{"formula": "B₅Ba₂HO₁₀", "sg": "P2₁/c", "xc": "r2SCAN meta-GGA", "n(Ba 5p) per atom summed over filled states": 5.9, "occupied Ba 5p band centre relative to the VBM [eV]": -10.06, "n(H 1s) per atom summed over filled states": 0.3, "occupied H 1s band centre relative to the VBM [eV]": -6.20, "n(B 2p) per atom summed over filled states": 1.1, "occupied B 2p band centre relative to the VBM [eV]": -5.11}
{"formula": "gallogermanate bromide sodalite (BrGa₃Ge₃Na₄O₁₂)", "xc": "r2SCAN meta-GGA", "n(Ga 4s) per atom summed over filled states": 0.5, "occupied Ga 4s band centre relative to the VBM [eV]": -5.45, "n(Ga 4p) per atom summed over filled states": 0.8, "occupied Ga 4p band centre relative to the VBM [eV]": -2.89, "n(Ge 4s) per atom summed over filled states": 0.5, "occupied Ge 4s band centre relative to the VBM [eV]": -6.57}
{"formula": "GaPdSm", "sg": "Pnma", "xc": "r2SCAN meta-GGA", "n(Sm 5d) per atom summed over filled states": 2.1, "barycentre of the filled part of the Sm 5d band referenced to the Fermi energy [eV]": -2.43, "n(Pd 4d) per atom summed over filled states": 9.2, "barycentre of the filled part of the Pd 4d band referenced to the Fermi energy [eV]": -3.52, "n(Ga 4s) per atom summed over filled states": 1.2, "barycentre of the filled part of the Ga 4s band referenced to the Fermi energy [eV]": -6.55}
{"formula": "Cs2SnSeS2", "sg": "C2/m", "xc": "r2SCAN+rVV10", "n(Cs 5p) per atom summed over filled states": 6.0, "occupied Cs 5p band centre relative to the VBM [eV]": -7.50, "n(Sn 5s) per atom summed over filled states": 1.2, "occupied Sn 5s band centre relative to the VBM [eV]": -7.75, "n(Sn 5p) per atom summed over filled states": 2.0, "n(Se 4p) per atom summed over filled states": 4.9}
{"formula": "CdCl₅Ga", "sg": "C2/c", "xc": "r2SCAN+rVV10", "n(Cd 4d) per atom summed over filled states": 10, "occupied Cd 4d band centre relative to the VBM [eV]": -6.68, "n(Ga 4s) per atom summed over filled states": 0.8, "occupied Ga 4s band centre relative to the VBM [eV]": -8.13, "n(Ga 4p) per atom summed over filled states": 1.5, "n(Cl 3p) per atom summed over filled states": 5.5}
{"formula": "Au₁₂Sr", "sg": "I4/mmm", "xc": "r2SCAN meta-GGA", "n(Au 5d) per atom summed over filled states": 9.8, "barycentre of the filled part of the Au 5d band referenced to the Fermi energy [eV]": -4.25}
{"formula": "Cs₃NbPo₄", "sg": "I4̄3m", "xc": "r2SCAN+rVV10", "n(Cs 5p) per atom summed over filled states": 6.0, "occupied Cs 5p band centre relative to the VBM [eV]": -8.54, "n(Nb 4d) per atom summed over filled states": 4.0, "occupied Nb 4d band centre relative to the VBM [eV]": -1.58, "n(Po 6p) per atom summed over filled states": 4.7, "occupied Po 6p band centre relative to the VBM [eV]": -1.14}
{"formula": "Ag₂AsK₄P", "sg": "Amm2", "xc": "r2SCAN+rVV10", "n(K 3p) per atom summed over filled states": 6.0, "occupied K 3p band centre relative to the VBM [eV]": -14.54, "n(Ag 4d) per atom summed over filled states": 9.8, "occupied Ag 4d band centre relative to the VBM [eV]": -4.08, "n(As 4s) per atom summed over filled states": 1.7, "occupied As 4s band centre relative to the VBM [eV]": -9.59}
{"formula": "Sc2O2Te", "sg": "P63/mmc", "xc": "r2SCAN meta-GGA", "n(Te 5p) per atom summed over filled states": 4.6, "barycentre of the filled part of the Te 5p band referenced to the Fermi energy [eV]": -3.41}
{"formula": "Ga₂NiY₂", "sg": "C2/m", "xc": "r2SCAN meta-GGA", "n(Y 4d) per atom summed over filled states": 2.0, "barycentre of the filled part of the Y 4d band referenced to the Fermi energy [eV]": -1.94, "n(Ni 3d) per atom summed over filled states": 8.8, "barycentre of the filled part of the Ni 3d band referenced to the Fermi energy [eV]": -1.78, "n(Ga 4s) per atom summed over filled states": 1.2, "barycentre of the filled part of the Ga 4s band referenced to the Fermi energy [eV]": -6.34}
{"formula": "O₆SnV₂", "sg": "C2/m", "xc": "r2SCAN meta-GGA", "n(Sn 5s) per atom summed over filled states": 0.7, "barycentre of the filled part of the Sn 5s band referenced to the Fermi energy [eV]": -8.53, "n(Sn 5p) per atom summed over filled states": 0.9, "barycentre of the filled part of the Sn 5p band referenced to the Fermi energy [eV]": -6.20, "n(V 3d) per atom summed over filled states": 3.0, "barycentre of the filled part of the V 3d band referenced to the Fermi energy [eV]": -4.50}
{"formula": "Ti2Ta2C3", "sg": "C2/m", "xc": "r2SCAN meta-GGA", "n(Ti 3d) per atom summed over filled states": 2.8, "barycentre of the filled part of the Ti 3d band referenced to the Fermi energy [eV]": -2.80, "n(Ta 5d) per atom summed over filled states": 3.8, "n(C 2p) per atom summed over filled states": 3.4, "barycentre of the filled part of the C 2p band referenced to the Fermi energy [eV]": -4.34}